The band of the Si-O stretch of O bonded to Hf and Si (mixed with the Hf-O stretch of O bonded to Hf and Si; one mode per cell) at the reacting site after the step O-HfBr3* + H → O-HfBr2* + HBr (earlier: HfBr4 binds at O-H and loses Br as HBr) on α-cristobalite SiO2(101) with 4.9 single silanols per nm² (1.6 nm² cell) was studied in rev-vdW-DF2 (remark: the product may have lower forms), where its average length of the stretching bonds equals 1.622 Å.